- Sn2Nb [Fddd]: HSE06 formation energy -0.2 eV/atom